Calculated properties

Compound	Space group	Case	Method	Remark	In–Se nearest-neighbour bond length for charge 0 [Å]	Distance of the In atom from the lattice site, charge 0 [Å]
MgZn3Se4	P-43m	In on Mg's site, an ordered alloy	DFT-r2SCAN	this charge state isn't settled	2.73	0.03